Calculated properties

Compound; Space group; Case; Functional; Mean outward relaxation of the nearest neighbours around the defect [Å]; Maximum displacement of a host atom from its unrelaxed position [Å]
Li2HfWO6; #146; neutral vacancy on the lithium sublattice (VLi) (3-fold site), 40-atom cell; PBE; 0.177; 1.167
YSc3InN5; #8; neutral vacancy on the nitrogen sublattice (VN) (next to 2 In and 4 Sc), 30-atom cell; PBEsol; 0.057; 0.157
VSeO4; #14; neutral vacancy on the selenium sublattice (v_Se), 48-atom cell; r2SCAN; 0.128; 0.320
ordered Ge0.75Si0.25O2; #3; neutral silicon-on-germanium antisite (SiGe) (site 3 of 3), 24-atom cell; PBEsol; -0.071; 0.084
ordered Ta0.5Nb0.5C; #123; neutral vacancy on the niobium sublattice (VNb), 32-atom cell; r2SCAN; 0.013; 0.072
CdHgSSe; #160; neutral mercury-on-selenium antisite (HgSe), under -3% of biaxial strain in the (0001) plane (on the ordered crystal's own axes), 28-atom cell; PBEsol; -0.039; 0.790
Li2TaNbO6; R3; neutral O vacancy (site 2 of 2), 40-atom cell; PBE; 0.061; 0.145
half-Heusler TiPtGe; F-43m; neutral Ge vacancy, 24-atom cell; PBE; 0.031; 0.033
CrO3; #40; neutral vacancy on the oxygen sublattice (VO) (site 1 of 3), 32-atom cell; r2SCAN+rVV10; 1.241; 1.264
WMoS2Te2; P-6m2; neutral Te-on-S antisite, 24-atom cell; rev-vdW-DF2; 0.082; 0.086
CuAu-I ordered InGaAs2; P-4m2; neutral As vacancy, 32-atom cell; PBEsol; -0.199; 0.574
MoO3-II; #11; neutral vacancy on the molybdenum sublattice (VMo), 32-atom cell; r2SCAN+rVV10; -0.562; 1.730
wurtzite ZnS; -; neutral vacancy on the zinc sublattice (VZn), under -0.5% of biaxial strain in the (0001) plane, 36-atom cell; PBE; -0.028; 0.070
ordered MgS0.5Se0.5; #160; neutral vacancy on the sulfur sublattice (VS) (site 1 of 2), 32-atom cell; r2SCAN; -0.143; 0.314
Pb2ZrTiO6; #8; neutral vacancy on the oxygen sublattice (VO) (next to 1 Ti and 1 Zr), 30-atom cell; PBEsol; 0.041; 0.181
rutile IrO2; -; neutral vacancy on the oxygen sublattice (VO), 24-atom cell; PBE; -0.128; 0.201
HfZr3CN3; #38; neutral nitrogen-on-carbon antisite (NC), 32-atom cell; PBEsol; 0.009; 0.026
ordered Si0.5Ge0.5; #119; neutral vacancy on the silicon sublattice (VSi) (next to 2 Ge and 2 Si), 30-atom cell; r2SCAN; -0.207; 0.345
IrPt2Ni5Si8; #6; neutral platinum-on-nickel antisite (PtNi) (site 2 of 5), 32-atom cell; PBEsol; 0.068; 0.169
half-Heusler YPdSb; -; neutral vacancy on the antimony sublattice (VSb), 24-atom cell; PBE; 0.099; 0.099
Ba4Ti2PtO10; #64; neutral vacancy on the titanium sublattice (VTi), 34-atom cell; PBE; 0.199; 0.615
orthorhombic OsB2; Pmmn; neutral B vacancy, 24-atom cell; r2SCAN; -0.071; 0.090
ordered W0.75Mo0.25S2; #187; neutral vacancy on the sulfur sublattice (VS) (site 1 of 4), 48-atom cell; PBE+D3(BJ); -0.046; 0.052
ordered Ge0.2Si0.8; #160; neutral vacancy on the silicon sublattice (VSi) (site 3 of 8), 30-atom cell; PBEsol; -0.335; 0.355
CdHgZn2S4; R3m; neutral Cd vacancy, 32-atom cell; PBEsol; -0.179; 0.215
trigonal Te; -; neutral monovacancy (VTe), under +1% of biaxial strain in the (0001) plane, 27-atom cell; PBE+D3(BJ); -0.413; 0.429
Mg2PtO4; Imma; neutral Mg vacancy (4-fold site), 28-atom cell; LDA; 0.091; 0.135
rock-salt LiCl; Fm-3m; neutral Cl vacancy, 32-atom cell; PBEsol; -0.028; 0.028
ordered W0.25Mo0.75Se2; #187; neutral vacancy on the molybdenum sublattice (VMo) (site 2 of 2), 36-atom cell; PBE+D3(BJ); -0.029; 0.035
In3Ga2P3Sb2; #8; neutral phosphorus-on-gallium antisite (PGa) (site 2 of 2), 30-atom cell; PBE; 0.032; 0.199
CdHgZnS3; P3m1; neutral Hg vacancy (site 2 of 2), 36-atom cell; PBE; -0.174; 0.192
β-AuSe; -; neutral selenium-on-gold antisite (SeAu) (4-fold site), 36-atom cell; PBE+D3(BJ); 0.090; 0.163